We ran r2SCAN on r2SCAN+rVV10 geometries on Nb-site Ta at the (11$\bar{2}$0) 180° domain boundary in R3c LiNbO$_{3}$ (wall of Y type, charge 0, defect at (0, 0, 0) in the non-polar parent phase's rhombohedral cell, coverage of one defect per 82 Å² of wall) (remark: not checked against measurements) and found that its binding energy to the wall (positive if they attract) is 0.042 eV and its size of its energy difference between the two domains is 0.000 eV. We ran PBEsol on r2SCAN+rVV10 geometries on B in place of Al at the 180° domain wall on (21-30) in wurtzite AlN (an IDB* with a kink every 2½ cells, whose step moves those kinks, charge 0, one defect per 123 Å² of wall) (remark: not checked against measurements) and found that its binding energy to the wall (positive if they attract) is 0.200 eV and its size of its energy difference between the two domains is 0.000 eV. When Si_Hf at the 180° domain wall on (100) in polar orthorhombic HfO$_{2}$ (space group Pca2_1) (tetragonal order parameter of equal sign on both sides, polar layers in registry, charge q = 0, defect at (0, 0, 0) referred to the nonpolar parent cell, 51 Å² of wall per defect) is calculated with r2SCAN+rVV10 (remark: not checked against measurements; the fixed cell favours places midway through a step; the wall is held partway through a step, so it depends on the defects' spacing), the binding energy to the wall (positive if they attract) is 0.727 eV. We ran r2SCAN on r2SCAN+rVV10 geometries on In replacing Al at the 180° (21$\bar{3}$0) DW in wurtzite-phase AlN (IDB* with kinks 2.5 u.c. apart, migration step = shift of the existing kinks, q = 0, A$_{wall}$ = 82 Å² per defect) (remark: not checked against measurements) and found that its binding energy to the wall (positive if they attract) is 0.023 eV and its size of its energy difference between the two domains is 0.000 eV. We ran LDA on r2SCAN+rVV10 geometries on a vacancy on the O sublattice at the 180° ferroelectric domain wall on (010) in polar orthorhombic (Pca2₁) HfO$_{2}$ (Pbca-like boundary, tetragonal distortion in antiphase, polar layers in registry, net defect charge 0 e, at reduced coordinates (0.25, 0.25, 0.25) of the nonpolar parent phase, 4-fold O site, one defect every 53 Å² of boundary) (remark: not checked against measurements) and found that its binding energy to the wall (positive if they attract) is 0.013 eV and its size of its energy difference between the two domains is 0.000 eV. We ran r2SCAN+rVV10 on a vacancy of Pb paired with a vacancy of O at the head-to-tail 90° domain wall on (101) in tetragonal PbTiO3 (charge 0, defect at (0, 0, 0) and (-0.5, 0, -0.5) of the non-polar parent's cell, one defect per 89 Å² of wall) (remark: not checked against measurements) and found that its binding energy to the wall (positive if they attract) is 0.239 eV and its size of its energy difference between the two domains is 0.001 eV. We ran r2SCAN+rVV10 on Al_Hf at the 180° domain wall on (100) in polar orthorhombic Hf$_{0.5}$Zr$_{0.5}$O$_{2}$ (space group Pca2_1) (tetragonal pattern preserved, polar layers aligned, layered cation ordering alternating along c, charge state -1, defect at (0, 0, 0) in the nonpolar parent cell, one defect per 51 Å² of wall area) (remark: not checked against measurements; the two domains differ here, though by symmetry they shouldn't; the fixed cell favours places midway through a step; uncorrected for its images' field, which can attract the wall) and found that its binding energy to the wall (positive if they attract) is -0.038 eV. When wurtzite AlN, 180° DW, (11$\bar{2}$0) wall plane, V_Al at the wall (armchair IDB, q = -3, 107 Å² of boundary per defect) is calculated with LDA on r2SCAN+rVV10 geometries (remark: not checked against measurements; uncorrected for its images' field, which can attract the wall), the binding energy to the wall (positive if they attract) is 0.442 eV and the size of its energy difference between the two domains is 0.000 eV.